We ran MGGAC on a (010)-oriented film of La2SnSe (lanthanum tin selenide) (about 12 Å thick (on the ordered crystal's own axes), with Y for the outermost La) and found that its theoretical band gap is 0.00 eV.